AgEuFTe (space group P4/nmm) by r2SCAN → ΔEf -2.10 eV/atom
AsCdI (space group P21/m), -3% (001) biaxial strain by rVV10 → distance from cadmium to the furthest atom in its first coordination sphere 2.838 Å, strain perpendicular to the (001) plane 3.603 %
ordered Cd0.5Hg0.5S0.5Te0.5 (space group P3m1) by r2SCAN → V/N 30.4 Å³/atom
BiCd2Cs4Mg2Sb3 (space group Fmm2), at 1.5 GPa by HSE06 → V/N 34.9 Å³/atom
GaIn5P3Sb3 (space group P3m1) by r2SCAN → mass per unit volume 5.194 g/cc, average nearest-neighbor distance 2.614 Å, unit-cell parameter a 4.354 Å, c-axis length 21.46 Å, average P-site bond length (4 nearest neighbors) 2.585 Å
Al2Co (space group Fm-3m) by HSEsol → V/N 14.3 Å³/atom
Al2Y3Zn4 (space group C2/m) by HSE06 → calculated energy gap 0.00 eV
BiCsInK (space group R3m), at 1.5 GPa by HSE12s → calculated energy gap 0.68 eV